Crystal & Symmetry & Case & measured & Theory & Remark & Result \\
\hline
orthorhombic GeS & Pnma, orthorhombic & isolated sheet, 1 layer & - & rev-vdW-DF2 & - & cleavage energy E$_{cl}$ 0.53 J m⁻² \\
monoclinic BiSb$_3$SeTe$_5$ & Cm, monoclinic & - & - & PBE+D3(BJ) & - & average spacing between adjacent layers 9.902 Å \\
rhombohedral InAl$_3$O$_6$ & R3, rhombohedral & Pb$_{\mathrm{In}}$ center, 1 in 4 & - & PET-OMat-S+D3(BJ) (machine-learned potential) & - & ΔE$_{sub}$ 2.90 eV \\
ZrTi3O8 & Cmmm & (100) surface, 9.7 Å film & - & LDA & - & E$_{vac}$ − E$_{CBM}$ 6.06 eV \\
Ba2ZrHfO6 & P4/mmm & neutral Ba vacancy, 30-atom cell, from the pure elements & - & PBE & - & energy of formation 8.14 eV \\
FeI$_2$ & - & Ga$_{\mathrm{Fe}}$ center in a sheet, under +0.5% of biaxial strain in its plane, 25% Ga & - & r2SCAN & not the ground state & work function Φ 5.05 eV \\
orthorhombic RuCo$_2$PtAl$_4$ & Cmmm, orthorhombic & Co$_{\mathrm{Pt}}$ (q = 0) center, under -1.5% of biaxial strain in the (001) plane ({100} on the underlying tetragonal axes), 32-atom cell & - & PBEsol & - & mean outward relaxation of the nearest neighbours around the defect -0.042 Å; maximum host-atom displacement 0.077 Å \\
tetragonal TiNbO$_4$ & P-42$_1$m, tetragonal & (1 0 0) slab, 7.0 Å film & - & PBE & - & surface energy per unit area 0.67 J m⁻² \\
cubic Mg$_3$CdO$_4$ & Pm-3m, cubic & - & - & PET-MAD-S 1.6 (machine-learned potential) & - & shear modulus (VRH average) 94.46 GPa; Hill-averaged Young's modulus 235.4 GPa; CdO–MgO mixing energy (Fm-3m endmembers as reference) 129.7 meV/atom; Poisson's ratio (Hill) 0.246; v$_L$ (polycrystal) 7.565 km/s; polycrystalline transverse sound velocity 4.391 km/s \\
trigonal HgZnSe$_2$ & P3m1, trigonal & (11-20) slab, 4.1 Å film & - & RPBE & - & E$_{vac}$ − E$_{CBM}$ 3.42 eV \\
monoclinic Mo$_4$S$_5$SeTe$_2$ & Cm, monoclinic & - & - & PBE0@PBE & - & theoretical energy band gap 1.83 eV \\
fluorite-type PtGa$_2$ & Fm-3m, cubic & - & - & PBEsol & - & N(E) within ~0.2 eV of E$_F$ 0.378 states/eV per atom; Fermi velocity averaged over the Fermi surface 10.70 10⁵ m/s \\
rhombohedral TaW$_2$N$_3$ & R32, rhombohedral & under +2% of biaxial strain in the (0001) plane & - & rev-vdW-DF2 & - & N(E) within ~0.4 eV of E$_F$ 0.469 states/eV per atom \\
ZnO & P42/mnm & N substituting for O, 1 in 16 & - & r2SCAN & doubtful: it includes the strain energy of another functional's geometry & ΔE$_{sub}$ 4.70 eV \\
tetragonal Nb$_4$CN$_2$ & I4/mmm, tetragonal & - & - & PET-OMAD-S (machine-learned potential) & without LO-TO splitting & maximum zone-center phonon frequency (no LO-TO splitting) 696 1/cm \\
hexagonal ZnS & - & (11-20) slab, 5.8 Å film & ZnS (phase not stated): electron affinity = 3.9 eV (300 K) & PW91+U & - & E$_{vac}$ − E$_{CBM}$ 3.51 eV \\